{"formula": "tetragonal PbHg2SeTe2", "sg": "I4/mmm", "xc": "MACE-MPA-0 (machine-learned potential)", "elastic tensor component C44 [GPa]": 7.24, "isotropic Poisson ratio (VRH)": 0.342, "polycrystalline longitudinal sound velocity [km s⁻¹]": 2.292, "transverse wave speed cT in a polycrystalline solid [km s⁻¹]": 1.122, "Debye temperature from elastic constants [K]": 120.6}
{"formula": "tetragonal CrGa3", "sg": "I4/mmm", "xc": "PET-OMat-S (machine-learned potential)", "remark": "not the ground state", "elastic tensor component C44 [GPa]": 23.61, "isotropic Poisson ratio (VRH)": 0.322, "polycrystalline longitudinal sound velocity [km s⁻¹]": 4.060, "transverse wave speed cT in a polycrystalline solid [km s⁻¹]": 2.079, "Debye temperature from elastic constants [K]": 278.8}
{"formula": "Ti2FeN", "sg": "R-3m", "xc": "MACE-MPA-0 (machine-learned potential)", "remark": "doubtful: it relaxed to a cell whose proportions differ from the given one's by over 8%", "elastic tensor component C44 [GPa]": 32.45, "isotropic Poisson ratio (VRH)": 0.364, "polycrystalline longitudinal sound velocity [km s⁻¹]": 6.039, "transverse wave speed cT in a polycrystalline solid [km s⁻¹]": 2.789, "Debye temperature from elastic constants [K]": 412.6}
{"formula": "tetragonal Lu2ZnSi", "sg": "P4/mmm", "xc": "SevenNet-0 (machine-learned potential)", "elastic tensor component C44 [GPa]": 24.41, "isotropic Poisson ratio (VRH)": 0.377, "polycrystalline longitudinal sound velocity [km s⁻¹]": 3.356, "transverse wave speed cT in a polycrystalline solid [km s⁻¹]": 1.494, "Debye temperature from elastic constants [K]": 184.3}
{"formula": "rhombohedral Sr8TiRuO12", "sg": "R-3", "xc": "MACE-MPA-0 (machine-learned potential)", "elastic tensor component C44 [GPa]": 44.90, "isotropic Poisson ratio (VRH)": 0.282, "polycrystalline longitudinal sound velocity [km s⁻¹]": 5.518, "transverse wave speed cT in a polycrystalline solid [km s⁻¹]": 3.038, "Debye temperature from elastic constants [K]": 406.6}
{"formula": "rhombohedral ordered Zr0.5Ti0.5PdSi", "sg": "R3m", "xc": "SevenNet-0+D3(BJ) (machine-learned potential)", "elastic tensor component C44 [GPa]": 1.80, "isotropic Poisson ratio (VRH)": 0.473, "polycrystalline longitudinal sound velocity [km s⁻¹]": 5.013, "transverse wave speed cT in a polycrystalline solid [km s⁻¹]": 1.127, "Debye temperature from elastic constants [K]": 148.1}
{"formula": "trigonal SrCd2Sb2", "sg": "P-3m1", "xc": "MACE-MPA-0 (machine-learned potential)", "elastic tensor component C44 [GPa]": 11.07, "isotropic Poisson ratio (VRH)": 0.334, "polycrystalline longitudinal sound velocity [km s⁻¹]": 3.154, "transverse wave speed cT in a polycrystalline solid [km s⁻¹]": 1.575, "Debye temperature from elastic constants [K]": 166.8}
{"formula": "Pb7SSe4Te2", "sg": "R-3m", "xc": "PET-OMat-S (machine-learned potential)", "elastic tensor component C44 [GPa]": 34.65, "isotropic Poisson ratio (VRH)": 0.287, "polycrystalline longitudinal sound velocity [km s⁻¹]": 3.046, "transverse wave speed cT in a polycrystalline solid [km s⁻¹]": 1.665, "Debye temperature from elastic constants [K]": 175.9}
{"formula": "tetragonal Ni9InSn2", "sg": "P4/mmm", "xc": "PET-OMat-S (machine-learned potential)", "elastic tensor component C44 [GPa]": 94.21, "isotropic Poisson ratio (VRH)": 0.309, "polycrystalline longitudinal sound velocity [km s⁻¹]": 5.239, "transverse wave speed cT in a polycrystalline solid [km s⁻¹]": 2.752, "Debye temperature from elastic constants [K]": 390.4}
{"formula": "hexagonal Ni5Cu", "sg": "P-6m2", "xc": "EAM (force field)", "elastic tensor component C44 [GPa]": 53.46, "isotropic Poisson ratio (VRH)": 0.291, "polycrystalline longitudinal sound velocity [km s⁻¹]": 5.239, "transverse wave speed cT in a polycrystalline solid [km s⁻¹]": 2.845, "Debye temperature from elastic constants [K]": 422.9}
{"formula": "Cu2InMnSe4", "sg": "I-42m", "xc": "MACE-MPA-0 (machine-learned potential)", "elastic tensor component C44 [GPa]": 22.26, "isotropic Poisson ratio (VRH)": 0.368, "polycrystalline longitudinal sound velocity [km s⁻¹]": 3.753, "transverse wave speed cT in a polycrystalline solid [km s⁻¹]": 1.714, "Debye temperature from elastic constants [K]": 199.4}
{"formula": "hexagonal ZrNbGaC", "sg": "P-6m2", "xc": "PET-OMat-S (machine-learned potential)", "elastic tensor component C44 [GPa]": 94.48, "isotropic Poisson ratio (VRH)": 0.245, "polycrystalline longitudinal sound velocity [km s⁻¹]": 6.047, "transverse wave speed cT in a polycrystalline solid [km s⁻¹]": 3.516, "Debye temperature from elastic constants [K]": 462.4}